Calculated properties

Crystal	Symmetry	System	Functional	Remark	Result	lab value
LaSiGe	No. 191	-	BLYP	doubtful: it includes the strain energy of another functional's geometry	heat of formation -0.5 eV per atom	-
ZrWCoSi2	I-4m2	+3% biaxial strain in the (110) plane	PBEsol+SOC	-	total magnetic moment per atom 0.3 Bohr magnetons per atom	-
GaP	P42/mnm	-	r2SCAN+D3(BJ)	-	highest phonon frequency at q = 0 for the cell used in the calculation 405.9 cm^-1	-
AgGaSeTe	No. 9	-	MACE-MPA-0 (machine-learned potential)	-	volume 29 Å3/atom	-
wurtzite MgTe	-	+1.5% (0001) biaxial strain, out-of-plane dimension fixed	HSE06	-	minimum optical phonon frequency ω_min at the Γ point (imaginary modes negative) 43.51 cm^-1	-
Ti2Si3C5	No. 44	-	PBEsol	-	minimum optical phonon frequency ω_min at the Γ point (imaginary modes negative) 160.3 cm^-1; isotropic average of the lattice thermal conductivity tensor at 300 K 68.44 W/m-K; average κL at 300 K (isotopically pure) 74.18 W/m-K	-
TlRbBi2S4	C2	-	PET-OMAD-S (machine-learned potential)	without LO-TO splitting	ω_max(Γ) 269 cm^-1	-
Fe2PtPd	P4/mmm	-	HSE06	-	electronic density of states near the Fermi level (within about 0.2 eV) 0.393 states/eV per atom; spin polarization around the Fermi energy -58.99 %; highest spin moment of any atom 3.525 μB	-
CaPbTi2O6	Pmm2	-	LDA	doubtful: it includes the strain energy of another functional's geometry	heat of formation -3.0 eV per atom	-
Sn2TaNbO7	No. 8	uniaxially strained by +2% along [001]	PET-MAD-S 1.6 (machine-learned potential)	-	volume 14 Å3/atom	-
Rb2CaCl2I2	I4/mmm	+1% biaxial strain in the (001) plane	r2SCAN	-	static relative permittivity 7	-
AgHSe	No. 39	under biaxial strain of +1% in the (100) plane	HSE06+D3(BJ)	doubtful: it relaxed to a cell whose proportions differ from the given one's by over 8%	theoretical Eg 1.9 eV	-
MgHgSn2P4	I-4	-	HSE06	-	cell parameter a 5.903 Å; unit-cell parameter c 11.53 Å; ρ_calc 4.845 g/cm³; mean NN distance 2.526 Å; shortest Hg nearest-neighbour distance 2.573 Å; longest Hg–neighbour distance in the first coordination sphere 2.573 Å	-
Zr2Pt2Se7Te	P3m1	-	HSE06+D3(BJ)	-	volume 22 Å3/atom	-
zinc-blende CuO	-	uniaxially strained by -1.2% along [110]	r2SCAN	-	ρ_calc 5.950 g/cm³; mean NN distance 1.932 Å; shortest Cu nearest-neighbour distance 1.932 Å; longest Cu–neighbour distance in the first coordination sphere 1.932 Å; strain averaged over the two transverse directions 0.533 %	unstrained CuO (monoclinic, C2/c): density = 6.4 g/cm³ (298 K)
CuHg2AlS4	No. 121	cell parameters taken from CuHg2AlSe4	HSE06	-	theoretical minimum direct energy gap 1.058 eV	-